DFT results

Within DFT-LDA, the Hf-Zr-Au-Sn compound Hf5ZrAuSn in Pmm2 (remark: doubtful: it includes the strain energy of another functional's geometry) is found to have an energy of mixing from Zr6AuSn and Hf6AuSn in the Pm-3 structure of 1.705 meV/atom.